1. α-quartz silica, complex formed by a P atom occupying a Si lattice site and a Zr atom occupying a Si lattice site, charge state +1, C1 symmetry: RPBE at r²SCAN's lattice ⟨d(P–O)⟩ over 4 O neighbors of the defect P 1.550 Å
2. hydroxylated (0001) surface of α-Al$_2$O$_3$ with a bridging OH density of 15.3 nm⁻², Al atom (bonded to 2 C and Cl, and to O of the surface) of intact adsorbed AlMe2Cl, 0.73 nm⁻² coverage: r²SCAN ΔSCF on r²SCAN+rVV10 geometries (remark: not checked against measurements) Al 2p3/2 binding energy shift relative to Al bonded to 2 C and Cl in gas-phase AlMe2Cl -2.91 eV, initial-state part of the Al 2p3/2 shift (relative to Al bonded to 2 C and Cl in gaseous AlMe2Cl) -1.83 eV, final-state (screening) part of the Al 2p3/2 shift (relative to Al bonded to 2 C and Cl in gaseous AlMe2Cl) -1.08 eV
3. clean Ru(0001) surface, Si atom (bonded to 3 Ru of the surface) of intact adsorbed SiH3, 0.99 nm⁻² coverage: RPBE ΔSCF on r²SCAN+rVV10 geometries (remark: its lab check passed, but had no case like this; at best metastable, as a reacted form is lower) binding energy E$_b$ of the silicon 2p3/2 level with respect to the Fermi energy after calibration to one experimental line 99.17 eV
4. polar o-phase of Hf$_{0.5}$Zr$_{0.5}$O$_2$ (space group Pca2_1) doped with W at 12.5% of cation sites and charge-balanced by vacancies on 6.25% of cation sites, fully relaxed (zero stress), one Zr$_{14}$Hf$_{12}$W$_4$O$_{64}$ SQS realization, single ferroelectric domain, Voigt axes 1 ∥ long lattice vector and 3 ∥ P counted from fluorite: DFT (PBEsol) (remark: not checked against measurements; the polar phase is strongly distorted) elastic modulus C11 216 GPa, elastic modulus C22 291 GPa, elastic modulus C33 284 GPa, elastic modulus C23 114 GPa, elastic modulus C13 67 GPa, elastic modulus C12 110 GPa